Calculated properties

Task: estimate the PBEsol on HSE06 geometries result for Au at the Ga position (AuGa) in wurtzite gallium nitride (space group P6_3mc, no. 186) (charge +1, spin 3/2, about C3v symmetry, nucleus: Ga with 4 N at 1.94 to 1.96 Å, 3.23 Å from the atom with the most spin, mean of 3 alike).
Answer: e²qQ/h for ⁶⁹Ga 10.3 MHz and Voronoi spin population of the atom 0.006 electrons

Q: What does DD-PBE0 on HSE06 geometries give for a pair made of Zr at the Ga position and Ca at the Ga position (ZrGa–CaGa) in β-gallium oxide (space group C2/m, no. 12) (charge +1, spin 1/2, on the Ga site with 6 O at a mean 2.00 Å and the Ga site with 6 O at a mean 2.00 Å, about C1 symmetry, nucleus: Ga with 6 O at 1.93 to 2.07 Å, 2.07 Å from the atom with the most spin)?
A: The e²qQ/h for ⁶⁹Ga is 15.3 MHz and the Voronoi spin population of the atom is -0.005 electrons.